Simulation summary

Zn5CdS2Se4 [R3] by PBE -> hole conductivity effective mass (directional harmonic mean) 0.297 mₑ
WGeSi [No. 38], substitutional bismuth on the germanium site (Bi(Ge)) (next to 5 Ge and 5 W), 1 in 8 by PBEsol -> substitution energy E_sub 2.84 eV
NaMgAs [No. 129], substitutional selenium on the arsenic site (Se(As)), 1 in 8 by PBE -> lattice constant a 4.436 Å, cell length c 7.242 Å, avg. dopant–NN distance (9 neighbors) 3.091 Å, volumetric strain based on volume per atom 1.489 %
Nb2S3Te [Pmn21] by PBE+D3(BJ) -> mean density of states in a window of roughly ±0.4 eV centred on E_F 0.660 states/eV per atom
In₄Sn₃Pb [No. 121] by PBEsol -> mean density of states in a window of roughly ±0.4 eV centred on E_F 0.533 states/eV per atom, mixing enthalpy with respect to I4̄m2 InSn and I4̄m2 InPb -0.992 meV per atom
SnGeSi4 [P21], neutral Ge-on-Si antisite (next to 2 Ge and 2 Sn), 24-atom cell, from the pure elements by r2SCAN -> defect formation energy -0.08 eV
wurtzite InSb [P63mc], (11-20) surface, 6.9 Å film by PBEsol -> VBM depth below vacuum 4.94 eV [lab value: InSb (F-43m): ionisation energy 4.8 eV (photoemission threshold)]
PtAl, (001)-oriented slab, about 10 Å thick, with Ga for the outermost Al by PBE -> mean NN distance 2.561 Å, out-of-plane distance between the outermost atoms 8.262 Å, first-neighbor distance from a substitutional site to the film's host atoms 2.563 Å